| Crystal | Case | Method | Remark | Adsorption energy (negative if bound) [eV] |
|---|---|---|---|---|
| N2H4 on trimethylsilylated α-cristobalite SiO2(101) (2.4 OSiMe3 and 2.4 OH per nm²) | molecular adsorption, coverage 0.61 nm⁻² | HSE06-D3//r2SCAN+rVV10 | not checked against measurements; one of several forms of this termination | -0.85 |
| Mo(NMe2)4 adsorbed on Si(100)-(2×1), with one Cl on each dimer atom | coverage 0.85 per nm², intact | r2SCAN+rVV10 | not checked against measurements; the gap nearly closes, so it's sensitive to the cell and method | -1.09 |